{"formula": "a free-standing (100) film of 6 cation layers cut from body-centred tetragonal (P42/mnm) ZnO", "case": "indexed on a 5.5 × 5.5 × 3.3 Å cell, 2×1 cell, with 2 H2O taken up on each face per 36 Å² cell", "xc": "r²SCAN+rVV10", "remark": "not checked against measurements", "bulk-referenced out-of-plane strain between cation planes 1 and 2 (labeled from the surface, two-face average) [%]": 1.7, "bulk-referenced out-of-plane strain between cation planes 2 and 3 (labeled from the surface, two-face average) [%]": 0.5, "bulk-referenced out-of-plane strain between cation planes 3 and 4 (labeled from the surface, two-face average) [%]": 0.2}
{"formula": "a free-standing (100) film of 8 cation layers cut from anatase (I41/amd) TiO2", "case": "2×1 cell, with 4 NH3 taken up on each face per 72 Å² cell", "xc": "r²SCAN+rVV10", "remark": "not checked against measurements", "bulk-referenced out-of-plane strain between cation planes 1 and 2 (labeled from the surface, two-face average) [%]": -6.4, "bulk-referenced out-of-plane strain between cation planes 2 and 3 (labeled from the surface, two-face average) [%]": 5.5, "bulk-referenced out-of-plane strain between cation planes 3 and 4 (labeled from the surface, two-face average) [%]": -3.7, "bulk-referenced out-of-plane strain between cation planes 4 and 5 (labeled from the surface, two-face average) [%]": 3.5}
{"formula": "c-CeO₂(100) (fluorite, Fm-3m, free-standing slab, 6 cation layers)", "case": "NH substituted for O on both faces, 1 per face per 29 Å² cell", "xc": "r²SCAN+rVV10", "remark": "not checked against measurements", "bulk-referenced out-of-plane strain between cation planes 1 and 2 (labeled from the surface, two-face average) [%]": 0.0, "bulk-referenced out-of-plane strain between cation planes 2 and 3 (labeled from the surface, two-face average) [%]": 0.2, "bulk-referenced out-of-plane strain between cation planes 3 and 4 (labeled from the surface, two-face average) [%]": 0.1}
{"formula": "a free-standing (001) film of 8 cation layers cut from polar orthorhombic (Pca21) Hf0.5Zr0.5O2", "case": "polar axis c, Hf and Zr in alternate planes, bare, faces named by its polarization as cut", "xc": "r²SCAN+rVV10", "remark": "this method missed its lab check; the film left that phase as it relaxed, and what it became depends on the search", "relaxation of the metal-layer spacing d_1,2 compared with the bulk crystal (first layer on the positive side of the polarization) [%]": 4.9, "relaxation of the metal-layer spacing d_3,4 compared with the bulk crystal (first layer on the positive side of the polarization) [%]": 3.8, "relaxation of the metal-layer spacing d_4,5 compared with the bulk crystal (first layer on the positive side of the polarization) [%]": 3.1, "relaxation of the metal-layer spacing d_5,6 compared with the bulk crystal (first layer on the positive side of the polarization) [%]": 3.8}